[r²SCAN+rVV10] Al(001)/P4mm-BaTiO3(001)/Al(001) junction in short circuit, 16 cation planes thick, ending in TiO2 below and BaO above, fcc Al strained to fit the film, abrupt single-domain model, polarized away from the top interface, planes counted from the interface that the polarization points away from (remark: not checked against measurements; an electrode reconstructed): out-of-plane polar displacement of cations relative to anions in cation layer 1 = 0.51 angstrom, out-of-plane polar displacement of cations relative to anions in cation layer 2 = 0.19 angstrom, out-of-plane polar displacement of cations relative to anions in cation layer 3 = 0.17 angstrom, out-of-plane polar displacement of cations relative to anions in cation layer 4 = 0.17 angstrom, out-of-plane polar displacement of cations relative to anions in cation layer 5 = 0.14 angstrom, out-of-plane polar displacement of cations relative to anions in cation layer 6 = 0.15 angstrom
[r²SCAN+rVV10] WSi2(110)/w-AlN(0001)/WSi2(110) heterostructure under short-circuit boundary conditions, 8 cation planes thick, tetragonal WSi2 strained to fit the film, abrupt single-domain model, planes counted from the interface that the polarization points away from (remark: not checked against measurements; an electrode reconstructed): out-of-plane polar displacement of cations relative to anions in cation layer 1 = 0.57 angstrom, out-of-plane polar displacement of cations relative to anions in cation layer 2 = 0.59 angstrom, out-of-plane polar displacement of cations relative to anions in cation layer 3 = 0.59 angstrom, out-of-plane polar displacement of cations relative to anions in cation layer 4 = 0.59 angstrom, out-of-plane polar displacement of cations relative to anions in cation layer 5 = 0.59 angstrom, out-of-plane polar displacement of cations relative to anions in cation layer 6 = 0.59 angstrom